crystal & symmetry & experiment & method & result \\
\hline
Ge$_2$ICl$_7$ & Cm & - & r2SCAN+D4 & density 2.66 g/cm³ \\
Mg3Cd2N & P-3m1 & - & r2SCAN meta-GGA & density 4.77 g/cm³; energy above competing phases 66 meV/atom; cohesive energy 2.38 eV/atom; states at Fermi level 0.28 per eV per atom \\
RbClF6 & R-3 & - & r2SCAN+rVV10 & density 3.36 g/cm³; energy above competing phases -56 meV/atom; cohesive energy 2.27 eV/atom \\
ScTaS$_4$ & P2/m & - & vdW-DF3-opt2 & density 4.76 g/cm³; energy above competing phases 37 meV/atom; states at Fermi level 0.06 per eV per atom \\
Cs$_2$Ag$_3$BH$_4$ & R3m & - & r2SCAN+rVV10 & density 4.35 g/cm³; energy above competing phases 98 meV/atom; cohesive energy 2.85 eV/atom; states at Fermi level 0.12 per eV per atom \\
Mg$_3$Ir & P6$_3$cm & - & r2SCAN meta-GGA & density 6.02 g/cm³; energy above competing phases -30 meV/atom; cohesive energy 3.41 eV/atom; states at Fermi level 0.34 per eV per atom \\
Sr$_2$Ta$_2$O$_7$ & Cmc2$_1$ & - & r2SCAN+rVV10 & density 7.10 g/cm³; energy above competing phases -4 meV/atom; cohesive energy 7.06 eV/atom \\
Li$_3$AgTe$_4$ & Pnma & - & r2SCAN+rVV10 & density 5.10 g/cm³; energy above competing phases 43 meV/atom; cohesive energy 2.89 eV/atom \\
NaTl$_2$Sn & P4/mmm & - & r2SCAN meta-GGA & density 8.39 g/cm³; energy above competing phases 58 meV/atom; cohesive energy 2.20 eV/atom; states at Fermi level 0.37 per eV per atom \\
RaCaH3 & Pm-3m & - & r2SCAN meta-GGA & density 4.84 g/cm³; energy above competing phases 95 meV/atom; cohesive energy 2.58 eV/atom; states at Fermi level 0.24 per eV per atom \\
ZnTe & - & density = 5.636 g/cm³ (300 K), cohesive energy = 109 kcal/mol & r2SCAN meta-GGA & density 5.60 g/cm³; energy above competing phases -402 meV/atom; cohesive energy 2.44 eV/atom \\
LiAg$_2$ & P$\bar{3}$m1 & - & optB86b-vdW & density 7.53 g/cm³; energy above competing phases 50 meV/atom; states at Fermi level 0.29 per eV per atom \\
Rb2Pd2TlBi & Pm & - & GGA-PBEsol & density 6.93 g/cm³; states at Fermi level 0.26 per eV per atom \\
TiGaAl$_2$ & I4/mmm & - & r2SCAN meta-GGA & density 4.56 g/cm³; energy above competing phases -2 meV/atom; cohesive energy 4.12 eV/atom; states at Fermi level 0.36 per eV per atom \\
Cs2ScGaBr6 & Fm-3m & - & r2SCAN+rVV10 & density 4.10 g/cm³; energy above competing phases 56 meV/atom; cohesive energy 3.52 eV/atom \\
TiGeO4 & Cmmm & - & r2SCAN meta-GGA & density 5.17 g/cm³; energy above competing phases 15 meV/atom; cohesive energy 5.88 eV/atom \\
LiBa$_4$B$_3$N$_6$ & Im$\bar{3}$m & density = 4.564 g/cm³ (cubic, X-ray density) & r2SCAN meta-GGA & density 4.61 g/cm³; energy above competing phases 20 meV/atom; cohesive energy 5.25 eV/atom \\
ZrTe & P-6m2 & - & r2SCAN+rVV10 & density 7.57 g/cm³; energy above competing phases -53 meV/atom; cohesive energy 5.32 eV/atom; states at Fermi level 0.12 per eV per atom \\
Sc2IrPd & Fm-3m & - & r2SCAN meta-GGA & density 9.41 g/cm³; energy above competing phases -17 meV/atom; cohesive energy 5.86 eV/atom; states at Fermi level 0.47 per eV per atom \\
TlScMo$_2$O$_8$ & P$\bar{3}$m1 & - & r2SCAN+rVV10 & density 4.46 g/cm³; cohesive energy 5.84 eV/atom \\
KBa$_2$ & P6$_3$/mmc & - & r2SCAN meta-GGA & density 2.30 g/cm³; cohesive energy 1.45 eV/atom; states at Fermi level 1.047 per eV per atom \\
ZrAgSn & P63mc & - & r2SCAN meta-GGA & density 8.49 g/cm³; energy above competing phases 96 meV/atom; cohesive energy 4.24 eV/atom; states at Fermi level 0.34 per eV per atom \\
NaMg$_2$Pd$_2$Pt & P$\bar{3}$m1 & - & r2SCAN meta-GGA & density 8.29 g/cm³; energy above competing phases 89 meV/atom; cohesive energy 3.58 eV/atom; states at Fermi level 0.21 per eV per atom \\
Ge$_2$TeSe & R3m & - & r2SCAN+rVV10 & density 5.84 g/cm³; cohesive energy 3.43 eV/atom \\
rutile TaO$_2$ & - & density = 10 g/cm³ (tetragonal, 298 K) & HSE06 hybrid DFT & density 10.09 g/cm³ \\
Co$_2$Ge$_3$Te$_3$ & R$\bar{3}$ & - & r2SCAN+rVV10 & density 7.27 g/cm³; energy above competing phases 17 meV/atom; cohesive energy 3.86 eV/atom \\
TaNbC$_2$ & P6$_3$/mmc & - & r2SCAN meta-GGA & density 11.09 g/cm³; cohesive energy 8.09 eV/atom; states at Fermi level 0.174 per eV per atom \\
Li$_4$PdHg$_2$Cd & R3m & - & r2SCAN meta-GGA & density 7.80 g/cm³; energy above competing phases 32 meV/atom; cohesive energy 1.90 eV/atom; states at Fermi level 0.34 per eV per atom \\
K$_2$RuPbH$_6$ & Fm$\bar{3}$m & - & r2SCAN+rVV10 & density 5.02 g/cm³; energy above competing phases 146 meV/atom; cohesive energy 2.67 eV/atom \\